Calculated properties

Task: estimate the r²SCAN+rVV10 result for Au(111) on VSi2(11−21) (C40 structure).
Answer: work of separation 2.60 J/m2, W_ad (capped at 2γ_metal) 2.45 J/m2, Young contact angle θ_Y 0 deg and separation between the metal and substrate slabs 2.03 Å

Q: What does r²SCAN+rVV10 give for the PdCoO2 (01-12) (R-3m)/BN (110) (F-43m) interface (remark: this method failed a lab check: work of separation)?
A: The work of separation is 0.98 J/m2.

Q: What does r²SCAN+rVV10 give for Pnma La2TiO5(001) on Cc Cu2SiSe3(010)?
A: The work of separation is 1.51 J/m2, the minimum interfacial distance is 1.62 Å and the interface dipole is -2.30 eV.

Q: What does r²SCAN+rVV10 give for P-3m1 Ti2O(10-10) on P63/mmc AgAlO2(10-10) (remark: this method failed a lab check: work of separation)?
A: The work of separation is 3.16 J/m2.

Task: estimate the r²SCAN+rVV10 result for the AlSb (110) (F-43m)/AgInSe2 (101) (I-42d) interface.
Answer: work of separation 0.72 J/m2, minimum interfacial distance 2.45 Å and interface dipole -0.41 eV

Q: What does r²SCAN+rVV10 give for the Nb3TeI7 homobilayer?
A: The work of separation is 0.262 J/m2, the shear stiffness per unit area is 14.3 GPa/nm and the gap between the layers' outermost nuclei is 3.082 Å.

Q: What does r²SCAN+rVV10 give for the CuPN2 (110) (I-42d)/InVO4 (001) (Cmcm) interface?
A: The work of separation is 1.56 J/m2, the minimum interfacial distance is 1.55 Å and the interface dipole is 0.54 eV.

Q: What does r²SCAN+rVV10 give for Ta(110) on ThO2(110) (fluorite structure) (remark: this method failed a lab check: a work of adhesion's change between two substrates)?
A: The work of separation is 1.68 J/m2, the W_ad (capped at 2γ_metal) is 1.68 J/m2 and the Young contact angle θ_Y is 114 deg.

Task: estimate the r²SCAN+rVV10 result for N-terminated ε-Fe2N-type Ta2N (−12−11) covered by CoAl (110).
Answer: work of separation 3.63 J/m2, W_ad (capped at 2γ_metal) 3.63 J/m2, Young contact angle θ_Y 69 deg and separation between the metal and substrate slabs 1.41 Å

Task: estimate the r²SCAN+rVV10 result for ilmenite-type MgTiO3 (10−14) covered by Pb (111) (remark: this method failed a lab check: a work of adhesion's change between two substrates).
Answer: work of separation 0.43 J/m2, W_ad (capped at 2γ_metal) 0.43 J/m2 and Young contact angle θ_Y 94 deg

Q: What does r²SCAN+rVV10 give for Pnma SrSnO3(010) on Fm-3m Rb2Te(110)?
A: The work of separation is 0.73 J/m2, the minimum interfacial distance is 2.71 Å and the interface dipole is 1.17 eV.

Task: estimate the r²SCAN+rVV10 result for the Ti3O (10-10) (P-31c)/ZnPdF6 (01-12) (R-3) interface (remark: this method failed a lab check: work of separation).
Answer: work of separation 8.77 J/m2